First-principles data

Q: What does r2SCAN+SOC give for BiGaGe2(110) surface (No. 122) (10.6 Å thick)?
A: The electronic density of states near the Fermi level (within about 0.2 eV) is 0.189 states/eV per atom.

Q: What does r2SCAN+SOC give for Mo2Si6W(001) surface (No. 69) (13.6 Å thick)?
A: The electronic density of states near the Fermi level (within about 0.2 eV) is 0.308 states/eV per atom.